First-principles data

Within ωB97X-D3(BJ), gaseous Zn(O2CH)2⁺ (doublet, rearranged, cation of: bis(formato)zinc) is found to have a zero point energy (ZPE) of 1.247 eV.
gaseous Mo(CO)4(SMe2) (name: tetracarbonyl(dimethyl sulfide)molybdenum) was studied in binary-encounter-Bethe (BEB) theory on Hartree-Fock orbitals with an ωB97M-V threshold (remark: not checked against measurements; Hartree-Fock's electronic state may differ from DFT's), where its maximum of the total ionization cross section σ_ion(E) for electron collisions equals 24.8 Å² and its E(σ_max) for electron-impact ionization equals 82 eV.
The band of the O-H stretch of hydrogen-bonded OH bonded to Si (one mode per cell) at the reacting site after the step O-H* + O-MoCl4* → (O)2MoCl3* + HCl (earlier: MoCl5 binds at O-H and loses Cl as HCl) on a-SiO2 (4.1 OH/nm²) (A_cell = 1.5 nm²) was studied in DFT (PBEsol) (remark: not checked against measurements; one small patch, and a learned potential made the glass; the product may have lower forms), where its infrared band strength per cell for out-of-plane polarisation equals 51 km/mol.
A F–C defect pair (F_i–C_Si) in c-Si (charge 0, spin 1/2, about Cs symmetry, nucleus: Si with 4 Si at 2.35 to 2.41 Å, 4.17 Å from the atom with the most spin, mean of 2 alike) was studied in DD-PBE0 on HSE06 geometries (remark: this charge is never the stable one; probably depends on the cell's size), where its atomic spin population (Voronoi partitioning) equals 0.005 electrons.
the FeH + CO dissociation channel of the isolated FeH(CO) molecule was studied in r²SCAN-D4//ωB97X-D3(BJ) (remark: not checked against measurements), where its D_0 equals 1.97 eV.
ordered Mg0.5Cd0.5 in Pmma (r2SCAN cell and atomic positions, with c > a > b) was studied in LAK + Boltzmann transport with a constant mean free path (remark: not checked against measurements), where its [ρ(B) − ρ(0)]/ρ(0) (orbital, B ⊥ J, mean of three axes, Bλ = 100 T nm) equals 3.7 %, its [ρ(B) − ρ(0)]/ρ(0) (orbital, B ⊥ J, mean of three axes, Bλ = 1000 T nm) equals 83 %, its orbital Δρ/ρ (B ∥ I, three-axis average, Bℓ = 100 T nm) equals 1.6 % and its orbital Δρ/ρ (B ∥ I, three-axis average, Bℓ = 1000 T nm) equals 31 %.
A freestanding 0.9 nm (010) film of Pt1 Si1 in Pnma (5 monolayers) was studied in PBEsol on rescaled r²SCAN geometries (remark: this method missed its lab check on elements' work functions), where its work function Φ equals 5.00 eV.
the intermediate in the aqueous cleavage of the B-O bond of [B(OH)F2-OSiH3]⁻ (a cluster model of borosilicate glass) by water (3 further explicit waters, in pure water, dissociative path; at this point: with the bond broken and nothing in its place) was studied in B3LYP-D4/C-PCM, where its r(B–O_leaving) equals 3.288 Å.